According to optB88-vdW//rev-vdW-DF2, the elementary step SiHI₂* → SiI₂* + H* on RuSi(110) (CsCl structure, Ru/Si termination) precovered with 10.3 Si nm⁻² (surface cell area 0.97 nm²) (remark: not checked against measurements) has an energy of reaction with all species adsorbed separately of -0.63 eV.
At the ωB97M-V//ωB97X-D3(BJ) level, the exchange reaction SnCl₂(g) + AlI₃(g) → SnClI(g) + AlClI₂(g) (remark: not checked against measurements) shows an enthalpy change from reactants to products at 298 K of -22.2 kJ mol⁻¹, a reaction free energy ΔG at 100 °C and 1 bar of -28.5 kJ mol⁻¹, a reaction free energy ΔG at 200 °C and 1 bar of -30.4 kJ mol⁻¹, a reaction free energy ΔG at 300 °C and 1 bar of -32.2 kJ mol⁻¹ and a reaction free energy ΔG at 400 °C and 1 bar of -34.1 kJ mol⁻¹.
According to HSE06 hybrid DFT, a defect pair of a zirconium dopant on an aluminum site and a carbon dopant on a nitrogen site (Zr_Al–C_N) in AlN (aluminium nitride) (charge -1, spin 1/2, about Cs symmetry, nucleus: Al with 4 N at 1.84 to 1.90 Å, 3.22 Å from the atom with the most spin, mean of 2 alike) (remark: the isotropic part lacks core polarization) has a ²⁷Al principal hyperfine constant Aii (smallest in magnitude) of 43.8 MHz, an intermediate-magnitude principal component of A(²⁷Al) of 44.1 MHz and a largest-magnitude principal component of A(²⁷Al) of 50.5 MHz.
According to G0W0@ωB97X-D3(BJ)//ωB97X-D3(BJ), gaseous ScS (name: scandium monosulfide) (remark: not checked against measurements) has a BE of occupied level 7 (levels counted from the highest, degeneracies grouped) of 39.3 eV.
At the HSE06 hybrid DFT level, C on As's site with added H near the interface of Al2O3 on As-terminated In0.5Ga0.5As(001) (d = 3.8 Å into In₀.₅Ga₀.₅As, interface 1: upper As-term. In₀.₅Ga₀.₅As(001)/Al₂O₃) (remark: one site in one model) shows a total spin magnetic moment (q = -1) of 1 μ_B and a max. Hirshfeld spin per atom (In, q = -1) of 0.34 μ_B.
At the HSE06 on r2SCAN+rVV10 geometries level, monoclinic (P21/c) Hf0.5Zr0.5O2 with Y on 6.25% of the cation sites and W on 3.12% of the cation sites (stress-free, one quasi-random Zr15Hf14Y2WO64 cell) (remark: not checked against measurements) shows an energy relative to the polar orthorhombic Pca2_1 phase of -56.4 meV per formula unit.
At the r2SCAN meta-GGA level, a defect pair of the hydrogen interstitial and a nitrogen dopant on an arsenic site (Hᵢ–N_As) in GaAs (gallium monoarsenide) (overall spin moment 1 μB when the defect charge is 0, 0 μB when it is -1, metastable arrangement when it is -1) (remark: one charge would lose its carrier to a band; such values missed their lab check) shows a reorganisation energy λ for q = 0, starting at the q = -1 equilibrium geometry of 0.28 eV, a Huang–Rhys factor S for relaxation in charge state 0 from the geometry of charge state -1 of 18, a ħω_eff, charge state q = 0, along the 0/-1 configuration coordinate of 15 meV, a reorganisation energy λ for q = -1, starting at the q = 0 equilibrium geometry of 0.20 eV, a Huang–Rhys factor S for relaxation in charge state -1 from the geometry of charge state 0 of 13 and a ħω_eff, charge state q = -1, along the 0/-1 configuration coordinate of 15 meV.
According to harmonic transition-state theory on r2SCAN+rVV10//rev-vdW-DF2, the reaction cyclo[CCHCHCHCH]* → CHCHCHCHC* on Si-terminated hexagonal MoSi2(10-11) (remark: the same calculation in rev-vdW-DF2 missed its lab check on barriers) has a base-10 logarithm of the forward reaction rate constant in s⁻¹ at 200 °C of -0.4, a base-10 logarithm of the forward reaction rate constant in s⁻¹ at 300 °C of 1.9, a base-10 logarithm of the forward reaction rate constant in s⁻¹ at 400 °C of 3.5 and a log10(k_−1/s⁻¹), reverse step, T = 300 °C of -0.4.
At the r2SCAN+rVV10 level, one Xe atom in GeS₂ glass (remark: not checked against measurements; a learned potential made the glass) shows a median over 5 cells of the minimum solution energy (relative to the free gas, negative if bound) of -0.17 eV and a ZPE-corrected solution energy at the most stable site (relative to the free gas, negative if bound, median of 5 cells) of -0.16 eV.
At the LAK on r2SCAN geometries level, an O atom (bonded to 2 Ga and 1 Zn; 2.48 Å from the defect) at interstitial H (charge -1; as H on metal; nearest metals Zn at 1.6 Å, Ga at 1.9 Å, Ga at 2.7 Å, Zn at 2.7 Å and Zn at 3.6 Å) in In-Ga-Zn oxide (amorphous, 1:3:2 metal atomic ratio) (remark: such values missed their lab check; a learned potential made the glass; usually not the lowest form at this charge) shows a ¹⁷O C_Q of 3.87 MHz.
According to rev-vdW-DF2, Re adsorbed on free-standing single-layer 2H-WSe₂ (remark: the same atoms are lower as another defect; not checked against measurements) has a binding energy of the free neutral atom to the sheet (positive if bound) of 2.23 eV.
At the r2SCAN meta-GGA level, an In atom (bonded to 6 O; 3.04 Å from the defect) at an O vacancy with one H 2.7 Å away (charge -1; as H on metal; the missing O was bonded to 1 In and 2 Ga; the metals nearest to the vacant site are Ga at 0.8 Å, In at 2.3 Å, Ga at 2.8 Å, Ga at 3.2 Å and Ga at 3.5 Å) in amorphous oxide of In and Ga in the atomic ratio 1:2 (remark: not checked against measurements; a learned potential made the glass; metals trap two of the electrons, and in HSE06 such forms are almost never as stable as charge +1; without the cell's charged background, about 0.2 eV higher per unit of positive charge; with the core hole its sign may differ) shows an initial-state In 1s core-level shift (CLS) from the mean In binding energy in the defect-free film of 0.16 eV and an initial-state In 1s core-level shift (CLS) from the same atom's binding energy in the pristine structure of 0.25 eV.